DFT results

## rubidium gold selenide RbAuSe (space group Cmcm)
PBEsol results
electron band mass: 0.36 m0

## lutetium silver selenide LuAgSe$_2$ (space group P2/m)
PBEsol results
electron band mass: 0.16 m0

## GeS$_3$SeZn$_2$ (space group Cm)
r2SCAN results
electron band mass: 0.29 m0

## magnesium zinc telluride Mg$_2$Zn$_5$Te$_7$ (space group R3m)
PBEsol results
electron band mass: 0.11 m0

## sodium tin phosphide NaSnP (space group R3m)
r2SCAN results
electron band mass: 0.28 m0

## Mg$_2$STe$_6$Zn$_5$ (space group R3m)
HLE16 results
electron band mass: 0.30 m0

## HfTeCl2 (space group R3m)
r2SCAN results
electron band mass: 0.65 m0

## sodium bismuth tantalum oxide NaBi$_2$TaO$_6$ (space group R3)
r2SCAN+D3(BJ)-ATM results
electron band mass: 0.99 m0

## ScAl2N3 (space group Imm2)
PBEsol results
electron band mass: 0.49 m0

## beryllium zinc cadmium selenide Be$_2$ZnCdSe$_4$ (space group Pm)
r2SCAN results
electron band mass: 0.20 m0

## Y2Se3 (space group C2/c)
GAM results
remark: doubtful
electron band mass: 0.41 m0

## AlCa$_3$FO$_4$ (space group I4/mcm)
AK13 results
remark: doubtful
electron band mass: 1.73 m0

## NaGaS2 (space group P-3m1)
LDA results
electron band mass: 0.44 m0

## NaCl-type BrNa, uniaxially strained by -1% along [110]
PBEsol results
electron band mass: 0.31 m0

## Hf$_2$S$_4$Se$_2$Sn (space group Cm)
N12 results
electron band mass: 0.51 m0

## calcium indium sulfide CaIn$_2$S$_4$ (space group Cccm)
LDA results
electron band mass: 0.25 m0